First-principles data

According to DFT (PBE), Sn2AsBr in Amm2 has a calculated bandgap energy of 0.00 eV.
At the r²SCAN+SOC level, PbSnTe₂ in P4/mmm shows a volume per atom of 33.6 Å³/atom.
According to GW (G0W0 from PBEsol), Li2PdO2 in Immm (-1.5% uniaxial strain along [010]) has a calculated bandgap energy of 2.93 eV.
At the MACE-MPA-0 (machine-learned potential) level, TaCu in C2/m shows a volume per atom of 15.3 Å³/atom.
At the SevenNet-l3i5 (machine-learned potential) level, A15 Mo3Pt in Pm-3n shows a heat of formation of -0.15 eV per atom.
At the r²SCAN+D4 level, Na₂NI in P6̄m2 shows a calculated bandgap energy of 0.00 eV.
According to DFT (PBEsol), TiNbRuAl in F4̄3m (pressurized to 10 GPa) has a mean density of states in a window of roughly ±0.2 eV centred on EF of 1.162 states/eV per atom and an average Fermi velocity of 2.672 10⁵ m/s.
At the GFN1-xTB (tight binding) level, Sn5Si9 in Imm2 shows a volume per atom of 25.6 Å³/atom.
At the RPBE level, CaOsO2S in P4/mmm shows a calculated bandgap energy of 0.00 eV.
According to RPBE, Y₂Sc₂InN₅ in R3m (uniaxially strained by -0.75% along [0001]) has a hole eff. mass (directional harmonic avg.) of 0.585 m₀.
According to revTPSS, TaCrN2 in P-6m2 (at 6 GPa) has a mean density of states in a window of roughly ±0.2 eV centred on EF of 0.603 states/eV per atom, an average Fermi velocity of 2.032 10⁵ m/s, a spin polarization P close to the Fermi level of 78.89 % and a maximum site-projected spin moment of 0.865 μB.
According to r²SCAN+rVV10, ordered MoS₀.₇₅SeTe₀.₂₅ in Cm has a calculated minimum direct band gap of 1.145 eV.
According to HSEsol, ordered Ga₀.₅Al₀.₅P in P3m1 (P3m1 atomic arrangement with 25% mixed pairs) (remark: doubtful: it includes the strain energy of another functional's geometry) has a total energy with respect to the P3m1 configuration with 38% unlike-atom pairs of -0.666 meV/atom.
According to DFT (PBEsol), an ultrathin sheet of ordered Hf₀.₅Zr₀.₅S₁.₅Se₀.₅ has an electron affinity (EA) of 5.45 eV.
At the DFT (PBEsol) level, NaMgHBr₂ in Pmmm (pressurized to 1.5 GPa) shows a volume per atom of 19.9 Å³/atom.
According to PET-OMat-S (machine-learned potential), TaTi4N5 in P-6m2 has a bulk modulus B of 268 GPa.
At the HSE06@PBE level, BaMg2Bi2 in P-3m1 shows a calculated bandgap energy of 1.06 eV.
According to DFT (PBE), Y₂InN₃ in C2/c has a theoretical density of 6.504 g cm⁻³, a ⟨dNN⟩ of 2.406 angstrom, a lattice constant a of 5.906 angstrom, a b lattice parameter of 10.29 angstrom, a unit cell dimension c of 5.956 angstrom and a lattice angle β of the conventional cell of 109.3 degrees.
According to rev-vdW-DF2, ordered Sn₀.₅Ge₀.₅S₀.₂₅Se₀.₇₅ in Pm (pressurized to 3 GPa) has a volume per atom of 23.1 Å³/atom.
According to HSE06 hybrid DFT, an ultrathin sheet of CdCl₂ (in-plane strain: +0.8%, biaxial) has an electron affinity (EA) of 3.64 eV.
According to HSE06 hybrid DFT, CdPbSeTe in P3m1 has a calculated minimum direct band gap of 2.007 eV.
According to r2SCAN meta-GGA, RuIrO₄ in Cmmm ((010)-plane biaxial strain: -1.6%) has a strain component in the direction normal to (010) of 0.832 %.
At the DFT (PBE) level, MnFePtNi9 in Amm2 (+4.5% uniaxial strain along [100]) shows a mean density of states in a window of roughly ±0.4 eV centred on EF of 1.154 states/eV per atom, a spin polarization P close to the Fermi level of -39.11 % and a maximum site-projected spin moment of 3.309 μB.
At the PBE+D2 level, InB₅P₆ in Amm2 shows a mean density of states in a window of roughly ±0.4 eV centred on EF of 0.094 states/eV per atom.